DFT results

MgLa3N in Pmmm (-1% biaxial strain in the (010) plane) was studied in hybrid DFT (HSE06), where its volume equals 28 Å^3/atom.

GeSn6C in R3m (at 8 GPa) was studied in DFT (PBEsol), where its volume equals 25 Å^3/atom.